DFT results

formula & symmetry & system & theory & density of states within about 0.4 eV of the Fermi level [states/eV per atom] \\
\hline
Nb$_5$W$_4$ & I4/mmm & substitutional zirconium on the niobium site (8-fold site), substituted fraction x = 1/15 & MS0 & 0.834 \\